{"formula": "SnO", "sg": "Pnma", "case": "freestanding sheet, 1 monolayer", "xc": "rVV10", "ionisation energy [eV]": 5.55, "lab value": "SnO (P4/nmm): ionisation energy 4.65 eV (film, p-type, measured in air, photoelectron spectroscopy in air)"}
{"formula": "SnPtTe4", "sg": "C2/m", "case": "(100) surface, 21.9 Å film", "xc": "DFT (PBE)", "near-Fermi-level density of states (DOS, window half-width ≈ 0.2 eV) [states/eV per atom]": 0.392}